First-principles data

- BiSb2GaTe6 in Cm, neutral Te vacancy (site 4 of 6), 30-atom cell, from the pure elements: rVV10 defect formation energy 1.0 eV
- orthorhombic In₃Ga₃P₄As₂ in Pmm2, neutral Oᵢ defect, 24-atom cell, from the pure elements: GGA-PBEsol defect formation energy -1.7 eV
- hexagonal ScCo₂C in P6₂22, neutral V_Co defect, 36-atom cell, from the pure elements: GGA-PBEsol defect formation energy 1.5 eV
- tetragonal Ir₅Ge₇ in I4mm, neutral Ge_Ir defect (10-fold site), 36-atom cell, Ge-rich: MACE-MPA-0 (machine-learned potential) defect formation energy 0.6 eV
- monoclinic V₂O₅ in Cc, neutral v_O defect (site 3 of 5), 28-atom cell, V-rich: r²SCAN+rVV10 defect formation energy -0.4 eV
- rhombohedral Sr₃Lu₄O₉ in R3, neutral Lu_Sr defect (site 1 of 3), 32-atom cell, from the pure elements: OFR2 (remark: doubtful: it includes the strain energy of another functional's geometry) defect formation energy 1.0 eV
- orthorhombic ordered HfTa₀.₅Nb₀.₅O₄ in Cmm2, neutral V_O defect (site 4 of 4), 24-atom cell, from the pure elements: SCAN+rVV10 (remark: doubtful: it includes the strain energy of another functional's geometry) defect formation energy 5.9 eV
- orthorhombic Ca₆RhPt in Amm2, neutral Caᵢ defect, 24-atom cell, from the pure elements: PET-OMAD-S (machine-learned potential) defect formation energy 2.2 eV
- orthorhombic TaWSe₃Te in Imm2, neutral Te_Se defect (site 2 of 3), 24-atom cell, from the pure elements: PET-OMat-S (machine-learned potential) (remark: doubtful: it includes the strain energy of another functional's geometry) defect formation energy 0.8 eV
- tetragonal V₂NiAu in P4/mmm, neutral vanadium on the Au site, 32-atom cell, from the pure elements: vdW-DF-C09 (remark: doubtful: it includes the strain energy of another functional's geometry) defect formation energy 0.4 eV
- Ca2Ir5B4 in Fmmm, neutral Ir vacancy (site 1 of 3), 44-atom cell, from the pure elements: r2SCAN meta-GGA defect formation energy 3.1 eV
- Sc10Ge3Te3 in P-62m, neutral Ge-on-Te antisite, 32-atom cell, from the pure elements: r²SCAN+D3(BJ)-ATM defect formation energy 0.0 eV
- monoclinic RbFeSe₂ in C2/c, neutral V_Se defect, 32-atom cell, from the pure elements: r²SCAN+rVV10 (remark: doubtful: it includes the strain energy of another functional's geometry) defect formation energy 2.1 eV
- orthorhombic NbW₂ReSe₈ in Imm2, neutral V_Se defect (site 4 of 4), 24-atom cell, from the pure elements: r²SCAN+D3(BJ) defect formation energy 3.1 eV
- Mg14GaSn in P-6m2, neutral Mg vacancy (next to 1 Ga, 10 Mg and 1 Sn), 32-atom cell, from the pure elements: MS-PBEl (remark: doubtful: it includes the strain energy of another functional's geometry) defect formation energy 0.7 eV
- tetragonal ScNi₄As₂ in P4₂/mnm, neutral V_Ni defect, 28-atom cell, from the pure elements: HSE06 hybrid DFT (remark: doubtful: it includes the strain energy of another functional's geometry) defect formation energy 0.9 eV